Computed values

Within r2SCAN, orthorhombic GeHfO<sub>8</sub>Si<sub>2</sub> (space group No. 47) is found to have a lattice constant a of 2.856 Å, a lattice constant b of 6.299 Å, a lattice constant c of 6.308 Å, a density of 6.369 g/cm³, a mean distance to the nearest neighbour of 1.841 Å and a shortest distance from O to its first shell of neighbours of 1.800 Å. monoclinic Al<sub>4</sub>MnO<sub>7</sub> (space group No. 15) was studied in PBE+U, where its lattice constant a equals 12.62 Å, its lattice constant b equals 8.839 Å, its lattice constant c equals 5.394 Å and its β of the conventional cell equals 105.8 °. L11 CuPt (+1% strain applied along the [0001] axis) was studied in PBE, where its lattice constant a equals 2.734 Å, its lattice constant c equals 13.09 Å, its density equals 15.21 g/cm³, its mean distance to the nearest neighbour equals 2.692 Å, its shortest distance from Cu to its first shell of neighbours equals 2.692 Å and its longest distance from Cu to its first shell of neighbours equals 2.734 Å. When unstrained CuPt (L1_1 (rhombohedral, ordered), R-3m) is measured, a = 2.7, c = 12.9 Å. When unstrained CuPt (rhombohedral mineral, R-3m) is measured, the density is 15.63 g/cm³ (calculated from X-ray cell). K2PtH4 (space group I4/mmm) was studied in PBEsol, where its lattice constant a equals 5.696 Å, its lattice constant c equals 7.687 Å, its density equals 3.692 g/cm³, its mean distance to the nearest neighbour equals 1.982 Å, its shortest distance from K to its first shell of neighbours equals 2.807 Å and its longest distance from K to its first shell of neighbours equals 2.807 Å.